We ran SevenNet-l3i5 (machine-learned potential) on tetragonal CoPtNiAl₃ (P4mm) and found that its bulk modulus is 181 GPa.

When L12 Pt₃Sn (Pm3̄m) is calculated with PET-OMAD-S (machine-learned potential), the bulk modulus is 205 GPa.